Calculated properties

Task: estimate the r²SCAN result for an O atom (bonded to 1 Ga and 2 Zn; 3.02 Å from the defect) at an O vacancy (charge 0; the missing O was bonded to 1 In and 3 Zn; nearest metals Zn at 1.5 Å, In at 1.9 Å, Zn at 2.3 Å, Zn at 2.5 Å and Zn at 3.7 Å) in amorphous mixed oxide of indium, gallium and zinc in the atomic proportions 2:1:2 (remark: not checked against measurements; a learned potential made the glass; with the core hole its sign may differ).
Answer: initial-state O 1s binding-energy shift (relative to its element's mean in the defect-free film) 0.25 eV and initial-state O 1s binding-energy shift (relative to the same atom without the defect) -0.12 eV

Q: What does r²SCAN give for an O atom (of a hydroxyl; neighbours Zn at 1.99 Å (which has 4 O), Zn at 1.99 Å (3 O), Zn at 2.25 Å (4 O); H at 0.993 Å; 0.99 Å from the defect) at an O vacancy holding two H (charge +2; as one H on metal and a hydroxyl; the missing O was bonded to 4 Zn; nearest metals Zn at 1.9 Å, Zn at 1.9 Å, Zn at 2.1 Å, Zn at 3.2 Å and Zn at 3.4 Å) in amorphous indium-zinc oxide (1:3 In:Zn) (remark: not checked against measurements; a learned potential made the glass; without the cell's charged background, about 0.2 eV higher per unit of positive charge; with the core hole its sign may differ)?
A: The initial-state O 1s binding-energy shift (relative to its element's mean in the defect-free film) is 1.26 eV and the initial-state O 1s binding-energy shift (relative to the same atom without the defect) is 1.43 eV.

Q: What does r²SCAN give for an O atom (bonded to 3 In and 1 Ga; to 2 In and 1 Ga without the defect; 3.90 Å from the defect) at an O vacancy (charge +2; the missing O was bonded to 3 In and 1 Ga; nearest metals In at 1.9 Å, In at 2.2 Å, Ga at 2.4 Å, In at 2.6 Å and In at 3.3 Å) in amorphous indium-gallium oxide (3:1 In:Ga) (remark: not checked against measurements; a learned potential made the glass; without the cell's charged background, about 0.2 eV higher per unit of positive charge; with the core hole its sign may differ)?
A: The initial-state O 1s binding-energy shift (relative to its element's mean in the defect-free film) is 0.49 eV and the initial-state O 1s binding-energy shift (relative to the same atom without the defect) is 0.47 eV.

Task: estimate the r²SCAN result for an O atom (neighbours Zn at 1.83 Å (which has 3 O), Zn at 1.97 Å (5 O), In at 2.04 Å (4 O); 2.59 Å from the defect) at an O vacancy (charge +2; the missing O was bonded to 1 In and 3 Zn; nearest metals Zn at 1.9 Å, Zn at 2.3 Å, Zn at 2.4 Å, In at 2.5 Å and In at 3.3 Å) in amorphous In-Zn oxide (In:Zn = 2:1) (remark: not checked against measurements; a learned potential made the glass; without the cell's charged background, about 0.2 eV higher per unit of positive charge; with the core hole its sign may differ).
Answer: initial-state O 1s binding-energy shift (relative to its element's mean in the defect-free film) 0.05 eV and initial-state O 1s binding-energy shift (relative to the same atom without the defect) 0.81 eV

Task: estimate the r²SCAN result for an O atom (bonded to 2 Ga and 2 Zn; 2.55 Å from the defect) at an O vacancy holding two H (charge 0; as two H on metals; the missing O was bonded to 2 Ga and 1 Zn; nearest metals Ga at 1.8 Å, Ga at 1.9 Å, Zn at 2.5 Å, Ga at 2.6 Å and Zn at 3.2 Å) in amorphous mixed oxide of indium, gallium and zinc in the atomic proportions 1:3:6 (remark: not checked against measurements; a learned potential made the glass; with the core hole its sign may differ).
Answer: initial-state O 1s binding-energy shift (relative to its element's mean in the defect-free film) 0.98 eV and initial-state O 1s binding-energy shift (relative to the same atom without the defect) -0.17 eV

Task: estimate the r²SCAN result for an O atom (bonded to 3 Ga; to 3 Ga and 1 Zn without the defect; 3.59 Å from the defect) at an O vacancy with two H 2.2 and 4.7 Å away (charge +2; as one H on metal and a hydroxyl; the missing O was bonded to 2 In, 1 Ga and 1 Zn; the metals nearest to the vacant site are Zn at 2.0 Å, Ga at 2.1 Å, In at 2.5 Å, In at 2.9 Å and Ga at 3.2 Å) in amorphous mixed oxide of indium, gallium and zinc in the atomic proportions 1:2:1 (remark: not checked against measurements; a learned potential made the glass; without the cell's charged background, about 0.2 eV higher per unit of positive charge; with the core hole its sign may differ).
Answer: initial-state O 1s binding-energy shift (relative to its element's mean in the defect-free film) 0.31 eV and initial-state O 1s binding-energy shift (relative to the same atom without the defect) -0.30 eV

Q: What does r²SCAN give for an O atom (bonded to 2 Ga and 1 Zn; 2.79 Å from the defect) at an O vacancy (charge +2; the missing O was bonded to 1 In and 2 Ga; nearest metals Ga at 2.4 Å, In at 2.5 Å, Ga at 2.5 Å, Zn at 2.9 Å and Zn at 3.3 Å) in amorphous In-Ga-Zn oxide (In:Ga:Zn = 1:3:2) (remark: not checked against measurements; a learned potential made the glass; without the cell's charged background, about 0.2 eV higher per unit of positive charge; with the core hole its sign may differ)?
A: The initial-state O 1s binding-energy shift (relative to its element's mean in the defect-free film) is 0.47 eV and the initial-state O 1s binding-energy shift (relative to the same atom without the defect) is 0.49 eV.

Q: What does r²SCAN give for an O atom (bonded to 3 Ga; 3.66 Å from the defect) at an O vacancy (charge +2; the missing O was bonded to 3 Ga; nearest metals Ga at 2.2 Å, Ga at 2.3 Å, Ga at 2.4 Å, Ga at 2.9 Å and Ga at 3.3 Å) in amorphous gallium-zinc oxide (5:1 Ga:Zn) (remark: not checked against measurements; a learned potential made the glass; without the cell's charged background, about 0.2 eV higher per unit of positive charge; with the core hole its sign may differ)?
A: The initial-state O 1s binding-energy shift (relative to its element's mean in the defect-free film) is 0.30 eV and the initial-state O 1s binding-energy shift (relative to the same atom without the defect) is 0.33 eV.

Task: estimate the r²SCAN result for an O atom (bonded to 1 Ga and 2 Zn; 3.45 Å from the defect) at an O vacancy (charge 0; the missing O was bonded to 2 Ga and 1 Zn; nearest metals Ga at 1.5 Å, Ga at 1.7 Å, Zn at 2.6 Å, Zn at 3.2 Å and Ga at 3.6 Å) in amorphous gallium-zinc oxide (2:1 Ga:Zn) (remark: not checked against measurements; a learned potential made the glass; with the core hole its sign may differ).
Answer: initial-state O 1s binding-energy shift (relative to its element's mean in the defect-free film) -0.69 eV and initial-state O 1s binding-energy shift (relative to the same atom without the defect) 0.02 eV

Q: What does r²SCAN give for an O atom (bonded to 4 Zn; 3.69 Å from the defect) at interstitial H (charge +1; as a hydroxyl; nearest metals Ga at 2.5 Å, Zn at 2.6 Å, Zn at 2.9 Å, Zn at 2.9 Å and Zn at 3.0 Å) in amorphous gallium-zinc oxide (1:5 Ga:Zn) (remark: not checked against measurements; a learned potential made the glass; without the cell's charged background, about 0.2 eV higher per unit of positive charge; with the core hole its sign may differ)?
A: The initial-state O 1s binding-energy shift (relative to its element's mean in the defect-free film) is 0.26 eV and the initial-state O 1s binding-energy shift (relative to the same atom without the defect) is 0.07 eV.

Q: What does r²SCAN give for an O atom (bonded to 3 Ga; 2.92 Å from the defect) at interstitial H (charge +1; as a hydroxyl; nearest metals Ga at 2.4 Å, Ga at 2.6 Å, In at 2.7 Å, Ga at 2.8 Å and Ga at 3.0 Å) in amorphous In-Ga-Zn oxide (In:Ga:Zn = 2:3:1) (remark: not checked against measurements; a learned potential made the glass; without the cell's charged background, about 0.2 eV higher per unit of positive charge; with the core hole its sign may differ)?
A: The initial-state O 1s binding-energy shift (relative to its element's mean in the defect-free film) is -0.01 eV and the initial-state O 1s binding-energy shift (relative to the same atom without the defect) is 0.10 eV.

Task: estimate the r²SCAN result for an O atom (bonded to 4 In; 4.00 Å from the defect) at interstitial H (charge -1; as H on metal; nearest metals In at 1.8 Å, In at 2.0 Å, In at 3.1 Å, In at 3.2 Å and In at 3.2 Å) in a-In2O3 (remark: not checked against measurements; a learned potential made the glass; usually not the lowest form at this charge; without the cell's charged background, about 0.2 eV higher per unit of positive charge; with the core hole its sign may differ).
Answer: initial-state O 1s binding-energy shift (relative to its element's mean in the defect-free film) 0.10 eV and initial-state O 1s binding-energy shift (relative to the same atom without the defect) -0.04 eV

Task: estimate the r²SCAN result for an O atom (bonded to 1 In, 1 Ga and 1 Zn; 3.49 Å from the defect) at an O vacancy (charge +2; the missing O was bonded to 1 In, 2 Ga and 1 Zn; nearest metals Zn at 2.2 Å, Ga at 2.3 Å, Ga at 2.4 Å, In at 2.5 Å and Zn at 3.4 Å) in amorphous mixed oxide of indium, gallium and zinc in the atomic proportions 3:1:2 (remark: not checked against measurements; a learned potential made the glass; without the cell's charged background, about 0.2 eV higher per unit of positive charge; with the core hole its sign may differ).
Answer: initial-state O 1s binding-energy shift (relative to its element's mean in the defect-free film) -0.08 eV and initial-state O 1s binding-energy shift (relative to the same atom without the defect) 0.03 eV

Task: estimate the r²SCAN result for an O atom (bonded to 4 In; 2.72 Å from the defect) at an O vacancy holding one H (charge +1; as H on metal; the missing O was bonded to 4 In; nearest metals In at 2.2 Å, In at 2.2 Å, In at 2.5 Å, In at 2.6 Å and Ga at 3.6 Å) in amorphous indium-gallium oxide (2:1 In:Ga) (remark: not checked against measurements; a learned potential made the glass; without the cell's charged background, about 0.2 eV higher per unit of positive charge; with the core hole its sign may differ).
Answer: initial-state O 1s binding-energy shift (relative to its element's mean in the defect-free film) 0.39 eV and initial-state O 1s binding-energy shift (relative to the same atom without the defect) -0.02 eV

Task: estimate the r²SCAN result for an O atom (bonded to 1 In and 2 Ga; 2.99 Å from the defect) at an O vacancy with one H 2.9 Å away (charge -1; as H on metal; the missing O was bonded to 4 Ga; the metals nearest to the vacant site are Ga at 1.4 Å, Ga at 1.5 Å, Ga at 2.4 Å, Ga at 3.5 Å and Ga at 3.8 Å) in amorphous In-Ga oxide (In:Ga = 1:5) (remark: not checked against measurements; a learned potential made the glass; metals trap two of the electrons, and in HSE06 such forms are almost never as stable as charge +1; without the cell's charged background, about 0.2 eV higher per unit of positive charge; with the core hole its sign may differ).
Answer: initial-state O 1s binding-energy shift (relative to its element's mean in the defect-free film) -0.56 eV and initial-state O 1s binding-energy shift (relative to the same atom without the defect) -0.21 eV

Q: What does r²SCAN give for an O atom (bonded to 3 In and 1 Zn; 3.40 Å from the defect) at an O vacancy holding one H (charge -1; as H on metal; the missing O was bonded to 3 In and 1 Ga; nearest metals Ga at 1.6 Å, In at 1.8 Å, In at 2.3 Å, In at 2.7 Å and In at 3.4 Å) in amorphous In-Ga-Zn oxide (In:Ga:Zn = 3:1:1) (remark: not checked against measurements; a learned potential made the glass; metals trap two of the electrons, and in HSE06 such forms are almost never as stable as charge +1; without the cell's charged background, about 0.2 eV higher per unit of positive charge; with the core hole its sign may differ)?
A: The initial-state O 1s binding-energy shift (relative to its element's mean in the defect-free film) is 0.22 eV and the initial-state O 1s binding-energy shift (relative to the same atom without the defect) is -0.02 eV.